First-principles data

A V atom (in Cl3V; bonded to 3 Cl, and to 2 O of the surface) of the adsorbed product of the step O-H* + VCl4 → O-VCl3* + HCl on α-cristobalite SiO₂(101) slab with single (Q3) silanols at a coverage of 4.9 nm⁻² (adsorbate coverage of 0.61 per nm²) was studied in r²SCAN ΔSCF on r²SCAN+rVV10 geometries (remark: its lab check passed, but had no case like this; its calibration, in a metal, may not carry over; the product may have lower forms; less sure, as electrons probably drifted into a level that the hole pulls down; about the mean of a spin-split line; less sure for a transition metal in a compound), where its BE(V 2p3/2) relative to E_vac of the surface prior to adsorption (single-line experimental calibration) equals 522.62 eV.